First-principles data

Bi2ZrCa (R-3m, rhombohedral) (+2.4% strain applied along the [1-100] axis) was studied in PBEsol, where its lowest optical phonon at the zone centre (negative if imaginary) equals 86.12 cm⁻¹.

Within r²SCAN+rVV10, Sc3As2 (R-3m, rhombohedral) is found to have a density of states within about 0.2 eV of the Fermi level of 0.793 states/eV per atom.

ZrHf3Y4Sb4 (C2/m, monoclinic) was studied in r²SCAN+SOC (remark: doubtful: it includes the strain energy of another functional's geometry), where its formation energy equals -0.87 eV per atom.

MgNaSb (F-43m, cubic) was studied in PET-OMat-S (machine-learned potential), where its bulk modulus equals 31 GPa.

Within SCAN, PdPtNi2 (P4/mmm, tetragonal) (remark: doubtful: it includes the strain energy of another functional's geometry) is found to have a formation energy of -0.09 eV per atom.

NiCo2Au3O6 (C2/m, monoclinic) was studied in AM05 (remark: not the ground state; doubtful: it includes the strain energy of another functional's geometry), where its formation energy equals -0.63 eV per atom.

VMoTa2S8 (Pmm2, orthorhombic) was studied in rVV10, where its formation energy equals -1.06 eV per atom.

Within r2SCAN, CuRhMo2 (Pmmm, orthorhombic) is found to have a volume of 14.0 Å³ per atom.

Within PBEsol, In2Pd (Fm-3m, cubic) is found to have a lowest optical phonon at the zone centre (negative if imaginary) of 131.2 cm⁻¹.

Al4In3SbAs6 (Cm, monoclinic) was studied in PBEsol, where its volume equals 25.7 Å³ per atom.

Zr2La2O5Te2 (I4/mmm, tetragonal) (at 9 gigapascals) was studied in HSE06, where its lattice constant a equals 4.044 Å, its lattice constant c equals 25.10 Å, its density equals 6.435 g/cm³, its mean distance to the nearest neighbour equals 2.309 Å, its shortest distance from Zr to its first shell of neighbours equals 1.911 Å and its longest distance from Zr to its first shell of neighbours equals 2.078 Å.

Within PBEsol, RbAcSeTe (R3m) is found to have a shear modulus (Hill average) of 15.86 GPa, a Young's modulus (Hill average) of 40.03 GPa, an elastic constant C11 of 54.57 GPa, an elastic constant C12 of 17.23 GPa and an elastic constant C13 of 17.86 GPa.

Within r2SCAN, ZnMgLi2Rb2Se4 (C222, orthorhombic) is found to have a calculated band gap of 2.81 eV.

Within PET-OMat-S (machine-learned potential), TaNbV10 (C2/m) is found to have a transverse speed of sound in a polycrystal of 1.469 km/s and an elastic Debye temperature of 205.4 K.

Within PBEsol, SnTiBa2S6 (R-3, rhombohedral) (remark: doubtful) is found to have a mean electronic relative permittivity of 15.58 and a long-wavelength refractive index (mean over directions) of 3.947.

In3AgSb2Te2 (P-4m2, tetragonal) (ε_biax = +3% in the (001) plane) was studied in PBEsol, where its volume equals 34.5 Å³ per atom.